YBiO3 (R3c) was studied in r²SCAN, where its shear modulus equals 27 GPa and its Young's modulus equals 68 GPa. Within r²SCAN, Cu3Ta4O12 (R32, #155) is found to have a formation energy of -2.37 eV per atom. Within r²SCAN, Ni5Pt10CuZn3Al (Pm, #6) is found to have a formation energy of -0.39 eV per atom. The (001) surface of BaIrSb2 (Cmcm) was studied in r²SCAN, where its work function equals 3.61 eV. the (10-14) Al3Si2C2N3 surface (R3m, #160) was studied in r²SCAN (remark: may be polar), where its surface energy equals 3.26 J/m². W3Se5S (Cmc21) was studied in the study of doping limits (r2SCAN+rVV10, against HSE06's band edges), where its n-type doping limit below the conduction-band bottom equals -1.02 eV. Within HSE06, hexagonal GdInO3 is found to have a calculated least direct gap of 3.67 eV and a calculated band gap with spin-orbit coupling of 3.42 eV. Within r²SCAN, Sc2Hf5NbN8 (P63/mmc) is found to have a net magnetic moment of 0.00 μB per atom. the (001) Ni3Pd surface (P4/nmm, #129) (sites: 1) was studied in RPA, on RPBE's structures, where its adsorption energy of H in the RPA equals -0.22 eV. BaScSiO4F (C2/c) was studied in HSE06, where its calculated band gap equals 5.83 eV. Sr2ThSi4O12 (P4/nbm, #125) was studied in r²SCAN, where its shear modulus equals 61 GPa and its Young's modulus equals 157 GPa. BiAl(BO3)2 (R-3, #148) was studied in r2SCAN+rVV10, where its density equals 5.81 g/cm³, its energy above competing phases equals 6 meV/atom and its cohesive energy equals 6.13 eV/atom. Within r²SCAN, the (100) tau4-FeAl3Si2 surface (Pbcn, #60) (nonmagnetic calculation) is found to have a work function of 4.62 eV. HgMo2Te4 (R-3m) was studied in G₀W₀@r2SCAN (with r2SCAN's spin-orbit coupling added), where its calculated least direct gap by G0W0 with spin-orbit coupling equals 1.25 eV and its calculated excess of the least direct gap over the band gap by G0W0 with spin-orbit coupling equals 0.09 eV. Co2TeO6 (P321) was studied in r2SCAN+U, where its density equals 6.02 g/cm³. The (0001) surface of ZrTe2 (P-3m1) was studied in vdW-DF-cx, where its work function equals 4.99 eV.